Computed values

DFT-r2SCAN gives AlInGa₂Sb₃As (space group Pm, #6) an AlInGa₂Sb₄–AlInGa₂As₄ mixing energy (Pm endmembers as reference) of 36.39 meV/atom.
revPBE+D3(BJ) predicts that AlInGa₂Sb₂As₂ (space group Pm, #6) has an AlInGa₂Sb₄–AlInGa₂As₄ mixing energy (Pm endmembers as reference) of 23.15 meV/atom.